Calculated properties

Calculations on Pt4Ag [R-3m] with BEEF-vdW (remark: doubtful: it includes the strain energy of another functional's geometry) yield a ΔH_f of 0.02 eV per atom. Calculations on SnInAu6Sc8 [#12] with DFT-LDA (remark: doubtful: it includes the strain energy of another functional's geometry) yield a ΔH_f of -0.76 eV per atom.